Formula & Symmetry & Method & Remark & E$_{form}$ [eV/atom] \\
\hline
Cd3SnTe4 & R-3m & r2SCAN meta-GGA & - & -0.4 \\
tetragonal Br4 Fr2 I1 Sb1 & I4mm, tetragonal & PET-MAD-S 1.6 (machine-learned potential) & - & -1.4 \\
NiAuIn & F-43m & optB88-vdW & - & 0.1 \\
Al4GaNAs4 & I-4 & HSE06 hybrid DFT & - & -0.6 \\
Zr5TiN6 & P-3m1 & PET-OMAD-S (machine-learned potential) & - & -1.9 \\
ordered Ba$_{0.5}$Sr$_{0.5}$BrI & Imma, orthorhombic & r2SCAN meta-GGA & - & -2.4 \\
Ca$_{4}$N$_{2}$HI & R-3m, rhombohedral & r2SCAN+SOC & - & -1.2 \\
Ca3CuAg2 & P4/mmm & r2SCAN meta-GGA & - & -0.2 \\
Au$_{3}$BiTe$_{4}$ & C2/m, monoclinic & TM & doubtful: it includes the strain energy of another functional's geometry & 0.0 \\
BaMgSe$_{2}$ & Pmmn, orthorhombic & DFT-LDA & - & -1.7 \\
MgPtPdSi & Pmmm, orthorhombic & DFT (PBEsol) & - & -0.7 \\
BaSr$_{2}$Y$_{4}$O$_{9}$ & R3, rhombohedral & GAM & doubtful: it includes the strain energy of another functional's geometry & -2.8 \\
Pt$_{6}$GaSb & Fm-3m, cubic & SG4 & - & -0.3 \\
ZrV$_{2}$Ga$_{4}$ & I4/mmm, tetragonal & SevenNet-l3i5 (machine-learned potential) & - & -0.4 \\
CsRbCaH$_{4}$ & I4mm, tetragonal & DFT (PBEsol) & - & -0.4 \\
ordered Sn$_{0.2}$Si$_{0.8}$C & Imm2, orthorhombic & r2SCAN meta-GGA & - & -0.1 \\
BeCu$_{2}$GeTe$_{2}$Se$_{2}$ & C2, monoclinic & r2SCAN meta-GGA & - & -0.3 \\
ordered Ba$_{0.5}$Ca$_{0.5}$CuP & P-3m1, trigonal & r2SCAN-L & - & -0.9 \\
Ta$_{3}$InC & Cmcm, orthorhombic & HSE06 hybrid DFT & - & -0.4 \\
Ni2PtCo & P4/mmm & optB88-vdW & - & -0.1 \\
BaMgAg$_{2}$Al & I-4m2, tetragonal & HSE06 hybrid DFT & - & -0.2 \\
W$_{2}$SnP & P4mm, tetragonal & HSE06 hybrid DFT & - & 0.1 \\
ordered In$_{0.5}$Ga$_{0.5}$As$_{0.5}$P$_{0.25}$Sb$_{0.25}$ & Cmm2, orthorhombic & rVV10 & doubtful: it includes the strain energy of another functional's geometry & -0.2 \\
TiSn & P6/mmm & WC & doubtful: it includes the strain energy of another functional's geometry & -0.3 \\
TiMg$_{2}$ & P6/mmm, hexagonal & rSCAN & - & 0.2 \\
BaSrLa2Au8 & Immm & vdW-DF & doubtful: it includes the strain energy of another functional's geometry & -0.8 \\
ZrV$_{3}$ & Fm-3m, cubic & DFT-LDA & - & 0.2 \\
Ba3Lu4O9 & R32 & DFT-LDA & doubtful: it includes the strain energy of another functional's geometry & -3.6 \\
Li2NbAsO6 & R-3 & DFT-LDA & doubtful: it includes the strain energy of another functional's geometry & -2.4 \\
tetragonal zircon bismuth orthovanadate & I4$_{1}$/amd, tetragonal & SCAN & doubtful: it includes the strain energy of another functional's geometry & -2.1 \\
ordered Cd$_{0.6}$Mg$_{0.4}$S$_{0.2}$Te$_{0.8}$ & R3m, rhombohedral & r2SCAN+rVV10 & - & -0.8 \\
CaPdAgSi$_{2}$ & I-4m2, tetragonal & DFT (PBEsol) & - & -0.6 \\